Simulation summary

Task: estimate the r²SCAN+U+rVV10 result for FeCuKCl$_5$ in C2/c.
Answer: hole mass (at 12° from c) 1.6 m_e, hole mass (along b) 2.3 m_e and hole mass (at 12° from the normal to the bc plane) 6.4 m_e

Task: estimate the DFT (r2SCAN) result for ScLa$_3$ in I4/mmm (remark: metallic, and in good metals electrons carry most of the heat).
Answer: bulk over shear modulus 1.61, longitudinal sound speed 3.10 km/s, transverse sound speed 1.81 km/s, mean sound speed 2.01 km/s, Debye temperature 185 K and minimum lattice thermal conductivity 0.36 W/(m K)